Calculations on substitutional Cu–V_Al pair diffusion along the Σ3 (112)[1-10] symmetric tilt grain boundary in CsCl-type RhAl with RPBE (remark: not checked against measurements) yield a defect segregation energy, E_seg, from the RhAl bulk to the boundary (negative for attraction) of 0.26 eV.